Computed values

baddeleyite-type hafnium dioxide, interstitial H paired with an O vacancy defect (Hᵢ–Vac_O) / HSE06 / association energy (positive means attraction) for Fermi level at the host's own trapped hole's level -0.24 eV / association energy (positive means attraction) for Fermi level at the conduction band minimum 0.59 eV